At the DFT-HSE06 level, the (010) surface of VNb2TaO8 (Imm2) (6.8 Å film) (remark: not the ground state) shows an ionization potential of 4.46 eV.
At the DFT-PBEsol level, the (100) face of Ca2CdSbBi (Cmc21) (slab thickness = 9.3 Å) shows an ionization potential of 3.98 eV.
At the DFT (LDA) level, a sheet of Sc2BiSbTe6 (Pm) (1 layer) (remark: doubtful) shows an ionization potential of 4.90 eV.
At the DFT-r2SCAN level, the (100) face of Pb5SSe2Te2 (Imm2) (slab thickness = 8.8 Å) shows an ionization potential of 4.60 eV.
According to r2SCAN+D3(BJ), a 2D form of In2Ga2S3Se (Cm) (N = 2 layers) (remark: doubtful) has an ionization potential of 6.23 eV.
According to OFR2, the (100) surface of Ca2Hf3O8 (C2/m) (10.5 Å film) has an ionization potential of 4.03 eV.
At the mTASK level, a 2D form of SiP (R-3m) (layer number N = 1) shows an ionization potential of 6.17 eV.
At the HSEsol+SOC level, the (110) face of half-Heusler ZrNiGe (F-43m) (slab thickness = 4.1 Å) shows an ionization potential of 4.09 eV.
According to WC, the (010) face of GaAlBAs3 (Cm) (slab thickness = 7.5 Å) has an ionization potential of 4.99 eV.
At the mBEEF level, the (001) face of Sr3Si2As4 (C2/c) (slab thickness = 6.2 Å) shows an ionization potential of 4.49 eV.
According to r2SCAN+D3(BJ), the (11-20) surface of Mg2Cd3S3Te2 (R3m) (4.3 Å film) has an ionization potential of 6.15 eV.
According to rev-vdW-DF2, a 2D form of InGa3Se3S (Pm) (layer number N = 1) has an ionization potential of 6.15 eV.
At the DFT-HSE06 level, the (110) surface of Rb3TaSe2Po2 (Fmm2) (8.5 Å film) shows an ionization potential of 5.21 eV.
According to DFT-HSE06, the (11-20) face of YAgSe2 (P-3m1) (slab thickness = 8.0 Å) has an ionization potential of 5.94 eV.
According to DFT-PBEsol, the (010) face of Hg3STe2 (Cmc21) (slab thickness = 3.8 Å) has an ionization potential of 5.15 eV.
At the DFT-r2SCAN level, the (110) face of GaVO4 (Cmcm) (slab thickness = 13.8 Å) shows an ionization potential of 4.42 eV.
At the MS1 level, a sheet of Bi3SbGa2Te9 (Cm) (2 layers) (remark: doubtful) shows an ionization potential of 4.95 eV.
According to HSEsol, the (110) face of Gd2Ge2O7 (C2/m) (slab thickness = 5.5 Å) has an ionization potential of 7.52 eV.
At the MS1 level, the (11-20) face of Pb2SnSTe2 (P3m1) (slab thickness = 6.6 Å) shows an ionization potential of 4.63 eV.
At the revTPSS level, the (101) surface of MgS (P42/mnm) (10.5 Å film) shows an ionization potential of 6.30 eV.
At the DFT-HSE06 level, the (010) face of RbSr2TaO5 (Immm) (slab thickness = 6.2 Å) shows an ionization potential of 5.50 eV.
According to DFT-PBEsol, the (110) face of B2 CsH (slab thickness = 15.8 Å) has an ionization potential of 2.84 eV.
According to r2SCAN+rVV10, a 2D form of TlCdFBr2 (P21/m) (layer number N = 1) has an ionization potential of 6.91 eV.
According to HISS, the (110) surface of CsKAgSb (Ama2) (12.8 Å film) has an ionization potential of 2.81 eV.